Simulation summary

Formula & Symmetry & Case & Method & Result \\
\hline
Sn₄Cd₅PbSe₂Te₈ & Amm2 & - & r2SCAN meta-GGA & ΔHf -0.4 eV atom⁻¹ \\
Pt₆Cu₅Sb (platinum copper antimonide) & - & (001)-cut slab, ~12 Å thick, indexed on the ordered crystal's axes, outermost Cu replaced by Ni & DFT (PBEsol) & average nearest-neighbour interatomic distance 2.563 Å; distance between the outermost atomic planes 9.735 Å; nearest-neighbour distance from a substitution site to the rest of the slab 2.510 Å \\
Rb₂TeAt₆ & I4/m & - & DFT (PBEsol) & lowest zone-centre optic mode frequency (negative when imaginary) 20.09 cm^-1 \\
NbW6Mo5 & Immm & (001) surface, 20.1 Å film & r2SCAN meta-GGA & workfunction 4.7 eV \\